First-principles data

1. α-Ga<sub>2</sub>O<sub>3</sub> (R-3c) doped with Si on 1.56% of the Ga sites (6.5×10²⁰ cm⁻³), non-SOC calculation, ordered array of neutral impurities, host at its undoped r2SCAN lattice constants: LAK on r²SCAN geometries (remark: the same calculation in HSE06 missed its lab check) Fermi level above the valence band edge 4.664 eV, optical effective mass of the electrons 0.378 m_e, unscreened plasma energy 1.54 eV
2. InGaZnO<sub>4</sub> (R3m) doped with tungsten to 4.9×10²⁰ atoms/cm³ (4% of the zinc sites), Ga, Zn in separate layers, ordered array of neutral dopants, undoped-host r2SCAN cell, site point group 3m, SOC off: TASK on r²SCAN geometries (remark: the same calculation in HSE06 missed its lab check) Fermi level above the valence band edge 3.671 eV, rise of the absorption edge 1.008 eV, optical effective mass of the electrons 0.415 m_e, unscreened plasma energy 1.81 eV
3. MgZnO<sub>2</sub> (Pmc21) with 3.12% of the O sites occupied by H (1.3×10²¹ cm⁻³), ordered alloy, periodic array of neutral dopants, site beside 2 Mg and 2 Zn, at the undoped r2SCAN lattice, site symmetry m, no spin-orbit coupling: HSE06 on r²SCAN geometries (remark: this method missed its lab check; another form is close in energy, and other methods may prefer it; the Fermi level is uncertain) Fermi level above the valence band edge 4.769 eV, rise of the absorption edge 0.940 eV